According to PBEsol, trigonal GaAl5N6(10-10) surface [P31m] (9.4 Å thick film) has an ionization potential of 5.9 eV. According to r²SCAN+D3(BJ), an iodine-on-tellurium substitution in trigonal Hf2SSe2Te [P3m1] (1 of 4 replaced) has a lattice constant a of 3.761 Å, a lattice constant c of 12.61 Å, a mean distance from the doped site to its 3 nearest neighbours of 2.934 Å and a change in volume per atom of -0.264 %. According to LDA, hexagonal Sn4AlInP2 [P-6m2] has a theoretical band gap of 0.0 eV. According to PBE, orthorhombic VTiW2O8(010) surface [Cmmm] (10.3 Å thick film) (remark: doubtful) has a work function of 4.9 eV. At the PBE level, trigonal Hg4Cd4Te7Se [P3m1] (remark: doubtful: it includes the strain energy of another functional's geometry) shows a formation energy of -0.3 eV per atom. At the PBE+D3 level, fcc Ag(111) surface (11.7 Å thick film) (remark: doubtful: it includes the strain energy of another functional's geometry) shows a surface energy of 1.4 J/m². Experiment gives Ag (Fm-3m) a mean surface energy of 1.12 J/m² (at the melting point). According to r2SCAN, triclinic ordered SnSe1.75S0.25 [P1] has a volume of 32 Å³ per atom. At the rigid-ion Morse (force field) level, orthorhombic SnTiO4(100) surface [Pmn2_1] (4.6 Å thick film) shows a surface energy of 2.5 J/m². According to rev-vdW-DF2, a neutral vacant antimony site (next to 3 Se and 3 Te) in rhombohedral Sb2Se2Te [R3m] (cell size N_atoms = 35) has a mean outward shift of the defect site's first shell of neighbours of -0.027 Å and a largest shift of a host atom of 0.123 Å. According to PBE, an aluminum-on-zinc substitution (site 2 of 2) in trigonal Zn2CdSe3 [P3m1] (12.5% Al substitution) has a lattice constant a of 4.182 Å, a lattice constant c of 10.28 Å, a mean distance from the doped site to its 4 nearest neighbours of 2.489 Å and a change in volume per atom of 1.956 %. According to PBE, orthorhombic ordered Ta0.5Nb0.5N [Amm2] has a volume of 11 Å³ per atom. At the PBEsol level, the (110) surface of Ru2CoNi [Pmmm] (4.2 Å film) shows a surface energy of 2.4 J/m². At the r²SCAN+D3(BJ)-ATM level, monoclinic ordered Hf0.5Ti0.5O2(100) surface [C2/m] (12.2 Å thick film) (remark: doubtful: it includes the strain energy of another functional's geometry) shows a surface energy of 1.9 J/m². At the LAK level, a neutral vacant gallium site (next to 4 Sb) in trigonal Ga3AsSb2 [P3m1] (24-site supercell, all Δμ = 0 relative to the elemental phases) (remark: doubtful: it includes the strain energy of another functional's geometry) shows a formation energy of 2.6 eV. According to PET-OMat-S+D3(BJ) (machine-learned potential), a sheet of ZrSnS4 [P2/m] (1 layer) has a formation energy of -1.0 eV per atom. At the PET-MAD-S 1.6+D3(BJ) (machine-learned potential) level, monoclinic ordered Sn2.5Ge0.5N4 [Pm] shows a highest zone-centre vibration of the computed cell of 824.8 cm⁻¹.